Calculated properties

[r²SCAN] A15 vanadium-gallium: average volume per atom = 13.9 Å³/atom
[r²SCAN] La₂Ni₂I (R3̄m, rhombohedral): average volume per atom = 26.2 Å³/atom